At the B2GP-PLYP-D3(BJ)//ωB97X-D3(BJ) level, gaseous Co(CO)(NO)(N2) (name: carbonyl(dinitrogen)(nitrosyl)cobalt) (remark: not checked against measurements; this method's vertical and adiabatic electronic energies are in an impossible order, so at least one is poor) shows an EA (vertical) of 0.78 eV.

At the B2GP-PLYP-D3(BJ)//ωB97X-D3(BJ) level, gaseous MnO3Cl (name: chlorotrioxomanganese) (remark: not checked against measurements; the double hybrid and the other functionals disagree; this method's vertical and adiabatic electronic energies are in an impossible order, so at least one is poor) shows an EA (vertical) of 1.46 eV.